DFT results

When AlRuNi2C [P4/mmm] is calculated with MS1, the density of states within about 0.2 eV of the Fermi energy is 0.439 states/eV per atom.
When CrMoP$_{8}$ [C2] is calculated with MS-PBEl, the density of states within about 0.2 eV of the Fermi energy is 0.080 states/eV per atom.
We ran DFT-HSE06 on LiScRhPt [F-43m] and found that its density of states within about 0.2 eV of the Fermi energy is 0.248 states/eV per atom, its avg. Fermi velocity v$_{F}$ is 9.628 10⁵ m/s, its arithmetic mean of the Voigt and Reuss shear moduli is 47.84 GPa, its Young's modulus (Voigt–Reuss–Hill average) is 127.9 GPa, its elastic stiffness constant C$_{11}$ is 179.1 GPa and its elastic stiffness constant C$_{12}$ is 107.0 GPa.
When Cr$_{3}$Mn$_{4}$ [I4/mmm] is calculated with optPBE-vdW, the density of states within about 0.2 eV of the Fermi energy is 1.307 states/eV per atom.
We ran OFR2 on A15 Zr$_{3}$Au [Pm-3n] (+3% biaxial strain in the (111) plane, other dimensions held) and found that its density of states within about 0.2 eV of the Fermi energy is 1.079 states/eV per atom.
When MgHf$_{2}$Pt$_{4}$Zn [R-3m] (+1.2% uniaxial strain along [0001]) is calculated with OFR2, the density of states within about 0.2 eV of the Fermi energy is 0.490 states/eV per atom.
We ran DFT-r2SCAN on MnFe$_{3}$Co$_{2}$Ni$_{2}$ [Amm2] (at 5 GPa) and found that its density of states within about 0.2 eV of the Fermi energy is 0.812 states/eV per atom, its spin polarisation in the vicinity of the Fermi level is -61.40 % and its maximum atom-resolved spin moment is 3.166 Bohr magnetons.
When Sr2PtLi [R3m] (on the lattice of Sr2PtZn) is calculated with optB86b-vdW, the density of states within about 0.2 eV of the Fermi energy is 0.647 states/eV per atom.